DFT results

Compound  Space group  System  Method  Remark  Highest Γ-point phonon frequency [cm⁻¹]
Al$_{6}$GaBN$_{8}$  F$\bar{4}$3m, cubic  pressurized to 3 GPa  DFT-r2SCAN  without LO-TO splitting  808